formula & symmetry & case & method & result & measured \\
\hline
Ac$_2$BiI$_2$ & R$\bar{3}$m & - & r²SCAN+rVV10 & calculated energy band gap 0.00 eV & - \\
Co$_2$PbZr & Fm$\bar{3}$m & - & r2SCAN & magnetic moment per atom 0.50 μB/atom & - \\
Ni$_2$Si (1 1 2) surface & I4/mmm & NSP calculation & PBE & WF 4.54 eV & Ni2Si (Pnma): work function = 4.9 eV \\
A15 AlMo$_3$ (2 1 1) surface & - & - & PBE & WF 4.24 eV & - \\
RbAu4Sn5 & P63/mmc & - & r2SCAN & atomic volume 26.8 Å3/atom & - \\
Ge, doped with 10^19 cm⁻³ Ga, grown at 900 °C & - & - & VASP (PBEsol) & log₁₀(p/cm⁻³) 19.09; supersaturation Δμ -1.05 eV & - \\
Y3Si5 on Si, doped to 3 × 10²⁰ cm⁻³ & - & - & PBEsol & W$_{sep}$ 2.84 J m⁻² & - \\
Ga$_2$Zr & Cmmm & H$_{\mathrm{i}}$ defect & r2SCAN & E$_{bind}$ (single H interstitial) -0.31 eV; relaxation volume of one H interstitial 3.2 Å³; net cell magnetic moment change ΔM for one added H atom 0.00 μ_B & - \\
Pa$_3$Sc & Pm$\bar{3}$m & - & PBE & magnetic moment per atom 0.00 μB/atom & - \\
Zn2GeS4 & I-4 & - & r²SCAN+rVV10 & atomic volume 20.3 Å3/atom & - \\
antiperovskite AsMg$_3$N & Pm$\bar{3}$m & - & HSE06 & calculated energy band gap 2.31 eV & - \\
B$_2$Ru$_3$Y & P6/mmm & - & r2SCAN & formation energy from the elements -0.51 eV per atom & - \\
B$_2$Ru$_2$Y & Fddd & - & PBE & formation energy from the elements -0.54 eV per atom & - \\
CrV & P4/nmm & - & PBE & formation energy from the elements -0.06 eV per atom & - \\
CsIrPb$_4$ & P4/nbm & - & PBE & ρ$_{calc}$ 8.94 g/cc; energy relative to the most stable decomposition products 61 meV atom⁻¹; cohesive energy per atom 3.36 eV per atom; DOS at the Fermi level 0.21 per eV per atom & - \\
Ca2BiI & I41/amd & - & r²SCAN+rVV10 & formation energy from the elements -1.37 eV per atom & - \\
C$_3$MoW$_2$ & R32 & - & r2SCAN & magnetic moment per atom 0.00 μB/atom & - \\
gamma-BiB3O6 & P21/c & - & HSE06 & calculated minimum direct energy gap 5.10 eV & - \\
⅓ Cl + ⅓ F + ⅓ H on diamond (111) at +1.1% strain & - & - & PBEsol & ΔE$_{graft}$ 0.835 eV per site & - \\
Cl$_5$PSr$_4$ & Immm & - & r²SCAN+rVV10 & atomic volume 29.8 Å3/atom & - \\
Sc2MgPo2Te2 & R-3m & - & r²SCAN+rVV10 & magnetic moment per atom 0.00 μB/atom & - \\
LiPt & P-6m2 & (10-11) surface & r2SCAN & E$_{surf}$ 1.42 J m⁻² & - \\
S in Al30Ga18N48 at +1% strain & - & - & HSE (32% exact exchange) & energy of formation from the unstrained binaries 7 meV per cation & - \\
B$_6$Ni$_{23}$ & Fm$\bar{3}$m & - & r2SCAN & magnetic moment per atom 0.00 μB/atom & - \\